Calculated properties

crystal  symmetry  method  heat of formation [eV/atom]
PaPt4Ge12  Im-3, No. 204  r²SCAN  -0.33